First-principles data

Q: What does transition-state theory on rev-vdW-DF2//r2SCAN+rVV10 (no better than guessing on published processes) give for the initial uptake of HfCl4 with no inhibitor on clean molybdenum (110) versus OH-terminated amorphous SiO2 (4.1 OH/nm²) (precursor at 10 Pa) (remark: this method missed its lab check on sticking probabilities; first steps on ideal surfaces, not a film's selectivity; one patch of a glass that a learned potential made; the slab has a lower form; this approach missed its lab check on selectivity; uptake on Mo(110) may be too high)?
A: The lg of the substrate-to-substrate uptake rate ratio, Mo(110) divided by SiO2, T = 150 °C is 0.1, the lg of the substrate-to-substrate uptake rate ratio, Mo(110) divided by SiO2, T = 250 °C is 0.4 and the lg of the substrate-to-substrate uptake rate ratio, Mo(110) divided by SiO2, T = 350 °C is 1.0.